crystal  case  method  highest occupied level relative to vacuum on the atom side [eV]  E_LUMO vs. vacuum level on the side with the atom [eV]
single Ta atom on freestanding pristine monolayer WS2 in the 1H phase  adsorption geometry, 81-atom sheet under periodic boundary conditions  HSE06+rVV10 on r2SCAN+rVV10 geometries  -4.67  -3.74